Q: What does GGA-PBE give for the (010) surface of scandium aluminum nitride ScAl3N4 in Cm (6.5 Å thick film)?
A: The ionization energy is 5.02 eV.

Q: What does HSE06@PBE give for the (010) surface of indium gallium aluminum phosphide InGaAlP3 in Imm2 (6.0 Å thick film)?
A: The ionization energy is 5.78 eV.

Task: estimate the PBE0@PBE result for the (10-10) surface of wurtzite CdTe (12.1 Å thick film).
Answer: ionization energy 6.12 eV
In experiments on CdTe (F-43m), the ionisation energy is 5.78 eV.

Q: What does DFT-LDA give for the (100) surface of In5As4Sb in I-4m2 (6.6 Å thick film)?
A: The ionization energy is 4.84 eV.

Task: estimate the GGA-PBE result for the (001) surface of rutile CrO2 in P42/mnm (5.8 Å thick film).
Answer: ionization energy 6.40 eV

Q: What does PBE+D3(BJ) give for the (110) surface of RbBr in Pm-3m (11.2 Å film)?
A: The ionization energy is 5.24 eV.

Q: What does HSE06@PBE give for the (0001) surface of α-quartz SiO2 in P3221 (9.1 Å film)?
A: The ionization energy is 9.74 eV.
Experimentally, SiO2 (amorphous) has an ionisation energy of 9.4 eV.

Q: What does GGA-PBEsol give for a (010) film of Sc2In3AlN6 (about 10 Å thick (on the ordered crystal's own axes))?
A: The ionization energy is 4.00 eV.

Task: estimate the PBE+D3(BJ) result for the (100) surface of Ga3AsSb2 in Imm2 (8.6 Å thick film).
Answer: ionization energy 4.67 eV

Q: What does GGA-PBE give for the (11-20) surface of Zn2SeTe in R3m (4.2 Å thick film)?
A: The ionization energy is 5.62 eV.

Q: What does r²SCAN give for the (001) surface of rock-salt BaO (5.5 Å thick film)?
A: The ionization energy is 3.05 eV.
Experiment gives BaO (Fm-3m) an ionisation energy of 5 eV (photoemission threshold).

Task: estimate the PBE+D3(BJ) result for the (11-20) surface of Ga2CS in R3m (7.0 Å thick film).
Answer: ionization energy 5.20 eV

Q: What does HSE give for a two-dimensional structure of SnGeC2?
A: The ionization energy is 5.08 eV.

Task: estimate the RPBE result for a neutral Se vacancy in a sheet of Hf3SnSe2S6 (36-atom cell).
Answer: ionization energy 5.98 eV

Task: estimate the GGA-PBE result for the (0001) surface of intermetallic CaMg2Bi2 in P-3m1 (7.6 Å thick film).
Answer: ionization energy 3.93 eV

Task: estimate the r²SCAN result for a two-dimensional structure of In2TeS.
Answer: ionization energy 5.49 eV

Q: What does DFT-LDA give for the (010) surface of magnesium cadmium zinc telluride MgCdZn2Te4 in Cm (8.8 Å thick film)?
A: The ionization energy is 5.58 eV.

Q: What does HSE06@PBE give for a neutral S vacancy (V(S)) (site 2 of 2) in a sheet of Al4TeSeS2 (32 atoms/cell) (remark: doubtful)?
A: The ionization energy is 5.70 eV.

Task: estimate the r2SCAN+rVV10 result for the (0001) surface of hexagonal K3Sb (21.4 Å thick film).
Answer: ionization energy 2.43 eV
Experiment gives K3Sb (phase not stated) an ionisation energy of 2.6 eV (film, photoelectric threshold energy, photoemission threshold).

Task: estimate the DFT-LDA result for the (11-20) surface of MgCdS2 in P3m1 (6.1 Å film).
Answer: ionization energy 6.32 eV

Q: What does LAK give for a two-dimensional structure of Bi2OS2?
A: The ionization energy is 5.35 eV.

Q: What does GGA-PBEsol give for the (100) surface of LaTaO4 in I-4m2 (4.0 Å film)?
A: The ionization energy is 6.62 eV.

Task: estimate the PBE0@PBE result for the (001) surface of PdF2-type MgF2 (5.0 Å thick film).
Answer: ionization energy 10.56 eV

Task: estimate the optB88-vdW result for a two-dimensional structure of SnSSe in P2/m (N = 5 layers).
Answer: ionization energy 6.30 eV

Task: estimate the r²SCAN result for the (001) surface of indium tungsten oxide In2WO6 in P42/mnm (19.3 Å thick film).
Answer: ionization energy 4.99 eV

Task: estimate the GGA-PBEsol result for the (110) surface of zinc-blende SnGe (4.4 Å film with H-terminated surfaces).
Answer: ionization energy 4.90 eV

Task: estimate the HSE06@PBE result for the (001) surface of clausthalite (PbSe) (12.2 Å thick film).
Answer: ionization energy 4.63 eV

Q: What does r²SCAN give for the (11-20) surface of lonsdaleite Si (3.8 Å film with H-terminated surfaces)?
A: The ionization energy is 5.82 eV.

Task: estimate the HSE result for the (010) surface of scandium aluminum nitride ScAlN2 in Pmmn (6.5 Å thick film).
Answer: ionization energy 4.61 eV

Q: What does HSE give for a two-dimensional structure of Sb2Te3 in R-3m (thickness 1 layer)?
A: The ionization energy is 5.11 eV.

Q: What does HSE06@PBE give for a sheet of Sb2S3?
A: The ionization energy is 5.62 eV.

Task: estimate the HSEsol result for the (100) surface of AlB2N3 in Imm2 (6.8 Å thick film).
Answer: ionization energy 6.49 eV